C15 LaRh2 (Fd-3m) by r²SCAN → formation energy from the elements -0.72 eV/atom